We ran r²SCAN+rVV10 on Ba2Sr4Sb3F2 in No. 139 and found that its mean Bader basin volume (Ba) is 32.4 Å³, its mean Bader basin volume (Sr) is 20.2 Å³, its mean Bader basin volume (Sb) is 57.2 Å³ and its mean Bader basin volume (F) is 16.0 Å³.
We ran r²SCAN on Na3Sc2PaS6 in No. 12 and found that its mean Bader basin volume (Na) is 9.1 Å³, its mean Bader basin volume (Sc) is 10.7 Å³, its mean Bader basin volume (Pa) is 20.1 Å³ and its mean Bader basin volume (S) is 31.0 Å³.
When C16H16N2O5S in No. 4 is calculated with r²SCAN+rVV10, the mean Bader basin volume (C) is 9.9 Å³, the mean Bader basin volume (H) is 6.0 Å³, the mean Bader basin volume (O) is 16.4 Å³, the mean Bader basin volume (N) is 12.8 Å³ and the mean Bader basin volume (S) is 6.1 Å³.
When LiV4OF11 in No. 1 is calculated with r²SCAN+U, the mean Bader basin volume (Li) is 3.0 Å³, the mean Bader basin volume (V) is 7.9 Å³, the mean Bader basin volume (O) is 14.7 Å³ and the mean Bader basin volume (F) is 13.9 Å³.
We ran r²SCAN+rVV10 on C9H12N4O in No. 2 and found that its mean Bader basin volume (C) is 7.9 Å³, its mean Bader basin volume (H) is 5.9 Å³, its mean Bader basin volume (O) is 17.7 Å³ and its mean Bader basin volume (N) is 15.0 Å³.
We ran r²SCAN on TiRuAl in Cmcm and found that its mean Bader basin volume (Ti) is 10.6 Å³, its mean Bader basin volume (Ru) is 22.5 Å³ and its mean Bader basin volume (Al) is 10.9 Å³.
We ran r²SCAN on MgNiRh2C in No. 123 and found that its mean Bader basin volume (Mg) is 5.4 Å³, its mean Bader basin volume (Ni) is 12.3 Å³, its mean Bader basin volume (Rh) is 18.2 Å³ and its mean Bader basin volume (C) is 7.5 Å³.
We ran r²SCAN on La2Ni3InGe4 in No. 115 and found that its mean Bader basin volume (La) is 21.2 Å³, its mean Bader basin volume (Ni) is 15.2 Å³, its mean Bader basin volume (In) is 19.6 Å³ and its mean Bader basin volume (Ge) is 19.2 Å³.
We ran r²SCAN on Mg2Zn3Ge in R-3m and found that its mean Bader basin volume (Mg) is 7.0 Å³, its mean Bader basin volume (Zn) is 19.6 Å³ and its mean Bader basin volume (Ge) is 30.3 Å³.
When Pt2Cu3Ga in No. 25 is calculated with r²SCAN, the mean Bader basin volume (Pt) is 18.1 Å³, the mean Bader basin volume (Cu) is 10.9 Å³ and the mean Bader basin volume (Ga) is 11.0 Å³.
We ran r²SCAN on SrZnIn3 in No. 63 and found that its mean Bader basin volume (Sr) is 21.4 Å³, its mean Bader basin volume (Zn) is 22.2 Å³ and its mean Bader basin volume (In) is 28.7 Å³.
We ran r²SCAN on Sc3SbS in No. 15 and found that its mean Bader basin volume (Sc) is 15.3 Å³, its mean Bader basin volume (Sb) is 39.3 Å³ and its mean Bader basin volume (S) is 24.2 Å³.